{"formula": "trigonal RbCaNdCl6", "sg": "#163", "xc": "r2SCAN+rVV10", "cell volume per atom [Å³ per atom]": 33}
{"formula": "orthorhombic FeV2O5", "sg": "#63", "xc": "r2SCAN+U", "cell volume per atom [Å³ per atom]": 11}